Computed values

transition-state theory with Eckart tunneling on PBE0-D3(BJ)//ωB97X-D3(BJ) gives the gas-phase reaction Ru(dmpd)2 + Si(NH2)4 → Ru(NHSi(NH2)3)(dmpd) + Hdmpd (second reactant: a molecular model of an amino group; surface modeled: silicon nitride; Hdmpd: 2,4-dimethyl-1,3-pentadiene, dmpd: 2,4-dimethylpentadienyl) (remark: not checked against measurements) a log10 rate constant (cm3 molecule-1 s-1, 100 °C, high-P limit) of -25.4, a log10 rate constant (cm3 molecule-1 s-1, 200 °C, high-P limit) of -23.3, a log10 rate constant (cm3 molecule-1 s-1, 300 °C, high-P limit) of -22.0 and a log10 rate constant (cm3 molecule-1 s-1, 400 °C, high-P limit) of -21.1.